Formula  Case  Theory  Remark  Result
clean Cu(100) surface after uptake of 1.0 H atoms/nm²  reaction H(g) → H(surface), 1.01 nm² cell  RPBE//r²SCAN+rVV10  r2SCAN+rVV10 missed its lab check  mean energy of reaction for building up this coverage from zero -2.24 eV
silicon (100)-(2×1) with a single chlorine on each dimer atom, after 3.4 Cl per nm² are replaced by fluorine  reaction Cl(surface) + HF(g) → F(surface) + HCl(g), 1.18 nm² cell  rev-vdW-DF2//r²SCAN+rVV10  r2SCAN+rVV10 missed its lab check on metals  mean energy of reaction for building up this coverage from zero -0.13 eV; average reaction energy from 1.7 per nm² to this coverage -0.13 eV
initially unpassivated, dimerized germanium (100) in the buckled p(2×2) structure, after adsorbing 3.1 fluorine atoms per nm²  reaction F(g) → F(surface), 1.28 nm² cell  HSE06//r²SCAN+rVV10  r2SCAN+rVV10 missed its lab check on metals  mean energy of reaction for building up this coverage from zero -4.45 eV
β-Si3N4(0001) with 6.0 NH2 and 6.0 NH per nm², after replacing 2.0 NH2 per nm² by F  reaction NH2(surface) + 1/2 F2(g) → F(surface) + 1/2 N2(g) + H2(g), 1.50 nm² cell  rev-vdW-DF2//r²SCAN+rVV10  not checked against measurements  mean energy of reaction for building up this coverage from zero -2.87 eV
clean Al(110) surface after uptake of 2.2 O atoms/nm²  reaction O(g) → O(surface), 0.90 nm² cell  rev-vdW-DF2//r²SCAN+rVV10  r2SCAN+rVV10 missed its lab check  mean energy of reaction for building up this coverage from zero -7.26 eV
initially bare anatase TiO2(101), after replacing 2.6 O per nm² by 2 Cl each  reaction O(surface) + Cl2(g) → 2 Cl(surface) + 1/2 O2(g), 1.16 nm² cell  r²SCAN+rVV10  not checked against measurements  mean energy of reaction for building up this coverage from zero -0.50 eV
originally adsorbate-free diamond(100) with rows of non-buckled dimers in 2×1 order, with 7.9 O nm⁻² added by adsorption  reaction H2O(g) → O(surface) + H2(g), 1.01 nm² cell  HSE06//r²SCAN+rVV10  r2SCAN+rVV10 missed its lab check on metals; a rebuilt layer, which a real surface needn't reach; r2SCAN+rVV10's magnetism here may be an artefact  mean energy of reaction for building up this coverage from zero -0.12 eV
Cl-substituted a-HfO2 (initially bare, 7.5 O nm⁻² replaced, 2 Cl for each)  reaction O(surface) + 2 HCl(g) → 2 Cl(surface) + H2O(g), 1.20 nm² cell  HSE06//r²SCAN+rVV10  not checked against measurements; a rebuilt layer, which a real surface needn't reach; one patch of a glass that a learned potential made; the slab may be too thin  mean energy of reaction for building up this coverage from zero -0.85 eV; average reaction energy from 5.0 per nm² to this coverage -0.25 eV
H/a-InGaZnO4 (15.5 atoms nm⁻² adsorbed on the clean surface)  reaction 1/2 H2(g) → H(surface), 1.16 nm² cell  RPBE//r²SCAN+rVV10  not checked against measurements; a rebuilt layer, which a real surface needn't reach; electrons probably enter the slab's conduction band, so it's sensitive to the cell and method; one patch of a glass that a learned potential made  mean energy of reaction for building up this coverage from zero -0.21 eV; average reaction energy from 12.0 per nm² to this coverage 0.08 eV
Cl-substituted a-Al2O3 (initially bare, 0.9 O nm⁻² replaced, 2 Cl for each)  reaction O(surface) + Cl2(g) → 2 Cl(surface) + 1/2 O2(g), 1.11 nm² cell  rev-vdW-DF2//r²SCAN+rVV10  not checked against measurements; a rebuilt layer, which a real surface needn't reach; one patch of a glass that a learned potential made  mean energy of reaction for building up this coverage from zero -1.37 eV
clean Ru(10-10) surface after uptake of 13.1 O atoms/nm²  reaction H2O(g) → O(surface) + H2(g), 0.92 nm² cell  r²SCAN+rVV10  this method missed its lab check; r2SCAN+rVV10's magnetism here may be an artefact  mean energy of reaction for building up this coverage from zero 0.05 eV
fluorinated cubic bixbyite In2O3(111), with 3.4 bridging F per nm², after replacing 2.3 O per nm² by 2 F each  reaction O(surface) + 2 HF(g) → 2 F(surface) + H2O(g), 1.78 nm² cell  r²SCAN+rVV10  not checked against measurements; a rebuilt layer, which a real surface needn't reach  mean energy of reaction for building up this coverage from zero -1.56 eV; average reaction energy from 1.7 per nm² to this coverage -1.49 eV
(0001) face of α-quartz (SiO2), originally adsorbate-free and capped by Si-O-Si bridges, with 1.4 × 10¹⁴ O atoms/cm² each replaced by 2 Cl  reaction O(surface) + Cl2(g) → 2 Cl(surface) + 1/2 O2(g), 1.44 nm² cell  RPBE//r²SCAN+rVV10  not checked against measurements; a rebuilt layer, which a real surface needn't reach  mean energy of reaction for building up this coverage from zero 0.86 eV
initially bare (110)-oriented rutile SnO2 after a surface uptake of 3.1 × 10¹⁴ HCl/cm²  reaction HCl(g) → HCl(surface, split or whole), 1.29 nm² cell  rev-vdW-DF2//r²SCAN+rVV10  not checked against measurements; sensitive to the slab's thickness  mean energy of reaction for building up this coverage from zero -2.00 eV; average reaction energy from 2.3 per nm² to this coverage -1.70 eV
fluorinated wurtzite ZnO(0001), with 5.6 bridging F per nm², after replacing 1.8 O per nm² by 2 F each  reaction O(surface) + F2(g) → 2 F(surface) + 1/2 O2(g), 1.08 nm² cell  r²SCAN+rVV10  not checked against measurements; a rebuilt layer, which a real surface needn't reach; the polar slab has an unscreened field  mean energy of reaction for building up this coverage from zero -4.99 eV
H adsorbed on clean NiAl(110), coverage 17.3 nm⁻²  reaction H(g) → H(surface), 0.92 nm² cell  r²SCAN+rVV10  this method missed its lab check  mean energy of reaction for building up this coverage from zero -2.56 eV
HBr/MgO(100) (2.8 molecules nm⁻² adsorbed on the clean surface)  reaction HBr(g) → HBr(surface, split or whole), 1.41 nm² cell  (RPA+rSE)@PBEsol//r²SCAN+rVV10  not checked against measurements; a rebuilt layer, which a real surface needn't reach  mean energy of reaction for building up this coverage from zero -1.28 eV
initially bare AlN(10-10), after replacing 3.2 N per nm² by 3 Cl each  reaction N(surface) + 3 HCl(g) → 3 Cl(surface) + NH3(g), 0.93 nm² cell  r²SCAN+rVV10  not checked against measurements  mean energy of reaction for building up this coverage from zero -4.35 eV; average reaction energy from 2.2 per nm² to this coverage -2.75 eV
clean Mo(110) surface after uptake of 1.2 H atoms/nm²  reaction H(g) → H(surface), 0.84 nm² cell  r²SCAN+rVV10  this method missed its lab check  mean energy of reaction for building up this coverage from zero -3.14 eV
(111) surface of cubic bixbyite Y2O3, initially clean, following adsorption of 3.1 HF nm⁻²  reaction HF(g) → HF(surface, split or whole), 1.94 nm² cell  r²SCAN+rVV10  not checked against measurements  mean energy of reaction for building up this coverage from zero -2.68 eV; average reaction energy from 1.5 per nm² to this coverage -2.38 eV